ilmenite-type CaSnO3 by DFT (r2SCAN) → crystal density 5.14 g cm⁻³, formation energy ΔE_cp relative to the most competing phases 13 meV per atom, E_coh per atom 5.26 eV per atom; vs experimental value: CaSnO3 (perovskite type, Pnma): density 5.572 g/cm³ (X-ray cell volume)
beta-Ge3N4 by DFT (r2SCAN) → crystal density 5.27 g cm⁻³, formation energy ΔE_cp relative to the most competing phases -155 meV per atom, E_coh per atom 4.56 eV per atom; vs experimental value: Ge3N4 (hexagonal): density 5.25 g/cm³ (powder, 298 K)
alpha-PbO2 by DFT (r2SCAN) → crystal density 9.66 g cm⁻³, formation energy ΔE_cp relative to the most competing phases -44 meV per atom, E_coh per atom 3.80 eV per atom, N(E_F) 0.02 per eV per atom; vs experimental value: density 9.75 g/cm³ (α (columbite type)); PbO2 (P42/mnm): cohesive energy 3.34 eV per atom (heats of formation)
InAlP2 (space group P-4m2) by DFT (r2SCAN) → crystal density 3.68 g cm⁻³, formation energy ΔE_cp relative to the most competing phases 14 meV per atom, E_coh per atom 3.74 eV per atom
Cu2Ga2Te3S (space group Fmm2) by r2SCAN+rVV10 → crystal density 5.76 g cm⁻³, formation energy ΔE_cp relative to the most competing phases 38 meV per atom, E_coh per atom 3.48 eV per atom
Zr2Ga3 (space group Fdd2) by DFT (r2SCAN) → crystal density 7.25 g cm⁻³, formation energy ΔE_cp relative to the most competing phases -3 meV per atom, E_coh per atom 4.67 eV per atom, N(E_F) 0.46 per eV per atom
Hg4TeSe3 (space group Pmn21) by r2SCAN+rVV10 → crystal density 7.97 g cm⁻³, formation energy ΔE_cp relative to the most competing phases 27 meV per atom, E_coh per atom 1.90 eV per atom, N(E_F) 0.01 per eV per atom
silver subfluoride (Ag2F) (space group P-3m1) by r2SCAN+D4 → crystal density 8.89 g cm⁻³, formation energy ΔE_cp relative to the most competing phases -46 meV per atom, N(E_F) 0.11 per eV per atom; vs experimental value: density 8.6 g/cm³ (hexagonal)
ilmenite-type ZnSnO3 (space group R-3) by rev-vdW-DF2 → crystal density 6.63 g cm⁻³, formation energy ΔE_cp relative to the most competing phases 47 meV per atom
FeCo10B3 (space group Fm-3m) by DFT (r2SCAN) → crystal density 8.13 g cm⁻³, formation energy ΔE_cp relative to the most competing phases 71 meV per atom, E_coh per atom 5.12 eV per atom, N(E_F) 0.95 per eV per atom
LaVO4 (space group P21/c) by DFT (r2SCAN) → crystal density 5.04 g cm⁻³, formation energy ΔE_cp relative to the most competing phases 10 meV per atom, E_coh per atom 6.60 eV per atom
Sc2N (space group R-3m) by r2SCAN+rVV10 → crystal density 3.63 g cm⁻³, E_coh per atom 5.87 eV per atom, N(E_F) 0.741 per eV per atom
MgBeSn2P4 (space group I-4) by r2SCAN+rVV10 → crystal density 3.70 g cm⁻³, formation energy ΔE_cp relative to the most competing phases 27 meV per atom, E_coh per atom 3.68 eV per atom
Na3Co2AlO6 (space group C2/m) by r2SCAN+U → crystal density 4.60 g cm⁻³, formation energy ΔE_cp relative to the most competing phases 6 meV per atom
ordered Mg0.8Cd0.2Te (space group I-4) by r2SCAN+rVV10 → crystal density 4.19 g cm⁻³, formation energy ΔE_cp relative to the most competing phases 2 meV per atom, E_coh per atom 3.02 eV per atom
CdSnSbP (space group I212121) by DFT (r2SCAN) → crystal density 5.32 g cm⁻³, formation energy ΔE_cp relative to the most competing phases 46 meV per atom, E_coh per atom 2.65 eV per atom